Formula  Space group  System  Theory  Remark  Result
Al-terminated D022 Al3Hf(001) with a flat, clean surface  -  primitive surface cell  DFT (r2SCAN)  -  surface interlayer relaxation Δd12/d0 (negative for contraction) -3.7 %
N_S in free-standing monolayer GaS  -  -  hybrid DFT (HSE06)  a lower bound, as the guest's own compounds aren't counted; not checked against measurements  E_f (q = 0, Ga-rich, μ_N from N2 gas) 1.08 eV; E_f (q = 0, S-rich, μ_N from N2 gas) 2.63 eV
iridium (Ir)  No. 225  substitutional Si on the Ir site at the 1/2⟨110⟩ edge dislocation, Burgers vector 1/2⟨110⟩, line along ⟨112⟩, glide plane (111), one defect per 9.4 Å of line  RPBE on PBEsol geometries  the same calculation in r2SCAN missed its lab check in other metals  dislocation binding energy Eb (Eb > 0 means attraction) 0.89 eV
the reaction CH2CC* + O* → CHCC* + OH* on Ru(0001)  -  -  RPBE//rev-vdW-DF2  not checked against measurements  energy change of the surface reaction, each species adsorbed on its own 0.79 eV
GaN (wurtzite), Gd content 16.7% of cation sites  -  (0001) film at +3% biaxial strain, one quasi-random Ga40Gd8N48 cell, uniform polarization reversal through the layered hexagonal structure  r2SCAN+rVV10  -  spontaneous polarization Ps (half the switched charge along c) 108.0 μC/cm2; average displacement of the anions with respect to the cations 1.112 Å; effective charge of an anion over its travel -3.10 e
gas-phase reaction Hf(CH3O)3Cp + C6H5OH → Hf(OC6H5)(CH3O)2Cp + CH3OH  -  second reactant: a molecular model of a phenolic hydroxyl; surface modeled: an oxidised carbon mask, or a resist  PW6B95-D3(BJ)//ωB97X-D3(BJ)  not checked against measurements; the saddle lies below the separated products  activation enthalpy at 298 K relative to the separated reactants on the singlet surface -15.0 kJ/mol
H atom transfer from adsorbed CH3CHCH2 to the Al-terminated θ-CuAl2(001) surface, leaving CH3CHCH*  -  -  RPBE//rev-vdW-DF2  not checked against measurements  energy change of the surface reaction, each species adsorbed on its own 0.14 eV
amorphous InGaZnO4  -  O atom (of a hydroxyl; neighbours Ga at 1.93 Å (which has 4 O), Ga at 1.95 Å (5 O); H at 0.978 Å; 0.98 Å from the defect) at interstitial H (charge +1; as a hydroxyl; nearest metals Ga at 2.4 Å, Ga at 2.5 Å, Zn at 2.7 Å, Ga at 3.0 Å and Ga at 3.1 Å)  r2SCAN with half a core hole  such values missed their lab check; a learned potential made the glass  oxygen K-edge absorption threshold shift ΔE relative to the same atom in the absence of the defect 2.40 eV; O K-edge XAS spectral centroid relative to that of the same atom in the absence of the defect 1.20 eV
gas-phase reaction GeCp2 + H2O → GeCp(OH) + CpH  -  -  transition-state theory on PBE0-D3(BJ)  not checked against measurements; the barrier from the reactants' complex may be much higher  log10 of the pseudo-first-order rate constant in s⁻¹ at 100 Pa of co-reactant and 200 °C -3.2; log10 of the pseudo-first-order rate constant in s⁻¹ at 100 Pa of co-reactant and 300 °C -2.3; log10 of the pseudo-first-order rate constant in s⁻¹ at 100 Pa of co-reactant and 400 °C -1.6
loss of one H atom from adsorbed CH3C(CH3)NCH to the Ni/Si-terminated NiSi(111) surface, leaving CH3C(CH3)NC* and H*  -  -  RPBE//rev-vdW-DF2  not checked against measurements  energy change of the surface reaction, each species adsorbed on its own 0.31 eV
bare α-Al2O3(0001)  -  C atom (bonded to 2 O, and to O of the surface) of intact adsorbed CO2, coverage 0.73 per nm²  r2SCAN ΔSCF on r2SCAN+rVV10 geometries  not checked against measurements  C 1s initial-state shift vs. C bound to 2 O in CO2(g) 0.80 eV
F-for-O substitution in amorphous In-Ga oxide with 1 In to every 5 Ga  -  at an O site originally bonded to Ga at 1.85 Å, Ga at 1.87 Å, Ga at 1.95 Å, Fermi level at the conduction band minimum, against ½F2 and ½O2  hybrid DFT (HSE06)  a learned potential made the glass; not checked against measurements; one site in one model; may include the glass's own relaxation  energy required to form the defect in charge state +1 -0.26 eV